- Nb at the Σ7 (0001) twist boundary in hexagonal close-packed Ru, one solute atom per 1.33 nm²: r²SCAN (remark: not checked against measurements) segregation energy to the free surface, referenced to a substitutional solute in bulk Ru, most favourable site on either fracture surface (negative favours segregation) -0.52 eV